Simulation summary

DFT-HSE06 predicts that a pair made of a H interstitial and a C-for-O substitution in bixbyite In2O3 (charge 0, spin 1/2, about C1 symmetry, nucleus: In with 5 O at 2.14 to 2.22 Å and 1 C at 2.40 Å, 2.4 Å from the atom with the most spin) (remark: this charge is never the stable one) has a ¹¹⁵In nuclear quadrupole coupling constant of -98.2 MHz, an EFG asymmetry parameter η of 0.55, a spin density integrated over the atom's Voronoi cell of 0.009 electrons, a PAW-sphere s spin population of the atom of -0.001 electrons, a local p-channel spin population (PAW-sphere projection) of 0.003 electrons and a N_d↑ − N_d↓ in the atom's PAW sphere of 0.005 electrons.